Simulation summary

Compound  Symmetry  Case  Functional  Remark  Result
FeNbF6 (iron niobium fluoride)  Fm-3m, No. 225  under biaxial strain of -1% in the (001) plane  DFT-r2SCAN  doubtful: the run may have ended in a false, metastable or unconverged electronic or spin state  wavenumber of the lowest-lying optical phonon at the Brillouin zone centre (negative if imaginary) -97.81 1/cm
SrMgF4 (strontium magnesium fluoride)  I41/a, No. 88  -  DFT-r2SCAN  -  wavenumber of the lowest-lying optical phonon at the Brillouin zone centre (negative if imaginary) 73.61 1/cm; mean electronic dielectric constant ε∞ 2.052; n_avg (long-wavelength limit, mean over directions) 1.433; optical anisotropy Δn (ne − no) 0.005
La2GaAl2Ge (lanthanum gallium aluminum germanide)  P-6m2, No. 187  +1% (0001) biaxial strain, out-of-plane dimension fixed  DFT-r2SCAN  -  wavenumber of the lowest-lying optical phonon at the Brillouin zone centre (negative if imaginary) 42.71 1/cm
Cu-Au-Ag compound Cu2Au2Ag  C2/c, No. 15  under biaxial strain of +0.75% in the (001) plane  EAM (force field)  -  wavenumber of the lowest-lying optical phonon at the Brillouin zone centre (negative if imaginary) 45.79 1/cm
RbCrS2 (rubidium chromium sulfide)  R3m, No. 160  under biaxial strain of +2% in the (10-10) plane  SevenNet-l3i5 (machine-learned potential)  -  wavenumber of the lowest-lying optical phonon at the Brillouin zone centre (negative if imaginary) 67.29 1/cm
Cu2O  Pn-3m  +1.5% uniaxial strain along [110]  DFT-PBEsol  -  wavenumber of the lowest-lying optical phonon at the Brillouin zone centre (negative if imaginary) 66.70 1/cm
ScPbIO6  P312, No. 149  -  MACE-MPA-0 (machine-learned potential)  -  wavenumber of the lowest-lying optical phonon at the Brillouin zone centre (negative if imaginary) 66.65 1/cm
Zr-Pd-Zn compound Zr4PdZn  Cmmm, No. 65  -  DFT-PBEsol  -  wavenumber of the lowest-lying optical phonon at the Brillouin zone centre (negative if imaginary) 55.65 1/cm
Mg-Cd-Sc-Zn compound Mg2CdSc6Zn3  Cmmm, No. 65  -  DFT-PBEsol  -  wavenumber of the lowest-lying optical phonon at the Brillouin zone centre (negative if imaginary) 67.98 1/cm
Ag2Hg2Sc2TeS5  P1, No. 1  -  DFT-HSE06  -  wavenumber of the lowest-lying optical phonon at the Brillouin zone centre (negative if imaginary) 26.21 1/cm
Na3H2F  Immm, No. 71  under an applied pressure of 1.5 GPa  DFT-r2SCAN  -  wavenumber of the lowest-lying optical phonon at the Brillouin zone centre (negative if imaginary) 157.0 1/cm
Heusler TiCo2Al  Fm-3m  +3.6% biaxial strain in the (001) plane, other dimensions held  SevenNet-0 (machine-learned potential)  -  wavenumber of the lowest-lying optical phonon at the Brillouin zone centre (negative if imaginary) 87.58 1/cm
HfIr  P4/mmm  -  HSEsol  -  wavenumber of the lowest-lying optical phonon at the Brillouin zone centre (negative if imaginary) 130.6 1/cm
SbNO  Cc, No. 9  under biaxial strain of +0.5% in the (001) plane  DFT-PBEsol  -  wavenumber of the lowest-lying optical phonon at the Brillouin zone centre (negative if imaginary) 128.9 1/cm; mean electronic dielectric constant ε∞ 4.360; n_avg (long-wavelength limit, mean over directions) 2.088
La3ScS6 (lanthanum scandium sulfide)  P3m1, No. 156  -  PET-OMAD-S+D3(BJ) (machine-learned potential)  -  wavenumber of the lowest-lying optical phonon at the Brillouin zone centre (negative if imaginary) 49.64 1/cm
ilmenite-type MgGeO3  R-3, No. 148  under biaxial strain of +3% in the (10-10) plane  DFT-HSE06  -  wavenumber of the lowest-lying optical phonon at the Brillouin zone centre (negative if imaginary) 188.3 1/cm
Nb-W-Mo compound NbWMo4  Cmmm, No. 65  -  DFT-PBEsol  -  wavenumber of the lowest-lying optical phonon at the Brillouin zone centre (negative if imaginary) 159.5 1/cm
BaHgAsH  P4/nmm, No. 129  -  DFT-PBEsol  -  wavenumber of the lowest-lying optical phonon at the Brillouin zone centre (negative if imaginary) 41.45 1/cm
RbK4CuSb2 (rubidium potassium copper antimonide)  R-3m, No. 166  -  PBEsol+D4+SOC  -  wavenumber of the lowest-lying optical phonon at the Brillouin zone centre (negative if imaginary) 39.00 1/cm
KLa2NbO6 (potassium lanthanum niobium oxide)  C2/m, No. 12  +2% (001) biaxial strain, out-of-plane dimension fixed  DFT-r2SCAN  -  wavenumber of the lowest-lying optical phonon at the Brillouin zone centre (negative if imaginary) 81.97 1/cm
Ru-Pt-Ni-Al compound RuPt2NiAl4  Cmmm, No. 65  -  PET-OMat-S (machine-learned potential)  -  wavenumber of the lowest-lying optical phonon at the Brillouin zone centre (negative if imaginary) 74.12 1/cm
B4NAs2Bi  I-4  -  DFT-r2SCAN  -  wavenumber of the lowest-lying optical phonon at the Brillouin zone centre (negative if imaginary) 162.0 1/cm
ordered AlAs0.5Sb0.5  C222, No. 21  -  PET-OMat-S (machine-learned potential)  -  wavenumber of the lowest-lying optical phonon at the Brillouin zone centre (negative if imaginary) 70.76 1/cm; κl,avg (300 K) 28.18 W/mK; isotropic average of the lattice thermal conductivity tensor at 300 K in the absence of isotopic disorder 28.60 W/mK
Si2CGe  P-4m2  -0.5% uniaxial strain along [100]  DFT-PBEsol  -  wavenumber of the lowest-lying optical phonon at the Brillouin zone centre (negative if imaginary) 72.84 1/cm